First-principles data

Crystal & Symmetry & System & Method & Remark & Result \\
\hline
NaCl-type NpS & - & neutral vacant sulfur site (VS), simulation box of 32 atoms & PBEsol+D3(BJ)-ATM & - & density of states within about 0.4 eV of the Fermi energy 2.858 states/eV per atom; spin polarization near EF 75.99 %; total spin moment per cell 61.81 μB; largest local magnetic moment (spin contribution) 3.334 μB \\
Au4Ag3Sn2 & C2/m & (110) surface, 7.7 Å film & DFT (r2SCAN) & - & mean nearest-neighbour distance 2.819 angstrom; film thickness (nucleus to nucleus) 6.421 angstrom; separation of the closest pair of atoms 2.787 angstrom \\
TiFePt2 & P4/mmm, #123 & nickel dopant on an iron site (NiFe), substituted fraction x = 1/8 & DFT-LDA & - & density of states within about 0.4 eV of the Fermi energy 0.655 states/eV per atom; spin polarization near EF -63.98 %; total spin moment per cell 12.89 μB; largest local magnetic moment (spin contribution) 2.158 μB \\
Nb5As4 & I4/m, #87 & scandium dopant on a niobium site (ScNb) (12-fold site), substituted fraction x = 1/15 & DFT (r2SCAN) & - & density of states within about 0.4 eV of the Fermi energy 0.505 states/eV per atom \\
(100) Cd5OS4 surface & I-4m2, #119 & 8.1 Å thick film & DFT (r2SCAN) & doubtful: the cells may differ in a second way, such as a distortion that only some of them made, so their differences needn't come from the stated change & electron affinity (EA) 4.44 eV \\
(110) CrGeO4 surface & I41md, #109 & 8.8 Å thick film & DFT (r2SCAN) & - & surface energy 1.30 J/m^2 \\
TiRuSi & Pnma & Nb substituting for Ti, 1 in 8 & hybrid DFT (HSE06) & - & energy of substitution 0.74 eV \\
Cu2Al & - & (10-10) film, roughly 11 Å in thickness, a {211} face of the cubic parent, outermost aluminum substituted with silver & hybrid DFT (HSE06) & - & density of states within about 0.2 eV of the Fermi energy 0.225 states/eV per atom \\
Nb2CP & P63/mmc & (11-20) surface, 8.2 Å film & DFT (r2SCAN) & - & surface energy 2.58 J/m^2 \\
InGaSSe2 & R3m, #160 & sheet, thickness of 2 layers & vdW-DF2 & - & theoretical bandgap 0.00 eV \\
(10-10) Mg2Tl surface & P-62m, #189 & 7.0 Å thick film & rVV10+SOC & doubtful & density of states within about 0.2 eV of the Fermi energy 0.393 states/eV per atom \\
(101) Zr2Nb2Pd surface & I4/mmm, #139 & 6.5 Å thick film & BEEF-vdW & - & density of states within about 0.2 eV of the Fermi energy 1.326 states/eV per atom \\